DFT results

orthorhombic CaZrO<sub>3</sub>(010) on top of fcc Pt(100) by r2SCAN+rVV10 (remark: an idealized interface; this method failed its lab check) -> inverse interfacial capacitance density at fixed ionic positions -2.0 m²/F, clamped-ion equivalent oxide thickness change ΔEOT -0.7 Å
P63mc BeO(10-10) on I41/amd Mo2N(100) by r2SCAN+rVV10 (remark: an idealized interface; this method failed its lab check) -> inverse interfacial capacitance density at fixed ionic positions 0.2 m²/F, clamped-ion equivalent oxide thickness change ΔEOT 0.1 Å
tetragonal LaOCl(001) on top of cubic NiAl(110) by r2SCAN+rVV10 (remark: an idealized interface; this method failed its lab check) -> inverse interfacial capacitance density at fixed ionic positions 5.0 m²/F, clamped-ion equivalent oxide thickness change ΔEOT 1.7 Å
P-3m1 Ca(OH)2(0001) on Fm-3m TiN(100) by r2SCAN+rVV10 (remark: an idealized interface; this method failed its lab check) -> inverse interfacial capacitance density at fixed ionic positions 1.4 m²/F, clamped-ion equivalent oxide thickness change ΔEOT 0.5 Å
P21/c HfO2(10-1) on Im-3m Mo(110) by r2SCAN+rVV10 (remark: an idealized interface; this method failed its lab check) -> inverse interfacial capacitance density at fixed ionic positions -0.9 m²/F, clamped-ion equivalent oxide thickness change ΔEOT -0.3 Å
tetragonal LaOF(001) on top of cubic TiN(100) by r2SCAN+rVV10 (remark: an idealized interface; this method failed its lab check) -> inverse interfacial capacitance density at fixed ionic positions -0.7 m²/F, clamped-ion equivalent oxide thickness change ΔEOT -0.2 Å
Fm-3m ZrO2(111), distorted by relaxation, on Fm-3m TaN(100) by r2SCAN+rVV10 (remark: an idealized interface; this method failed its lab check) -> inverse interfacial capacitance density at fixed ionic positions -1.9 m²/F, clamped-ion equivalent oxide thickness change ΔEOT -0.7 Å
tetragonal ZrO<sub>2</sub>(001) on top of fcc Ni(100) by r2SCAN+rVV10 (remark: an idealized interface; this method failed its lab check) -> inverse interfacial capacitance density at fixed ionic positions -0.4 m²/F, clamped-ion equivalent oxide thickness change ΔEOT -0.2 Å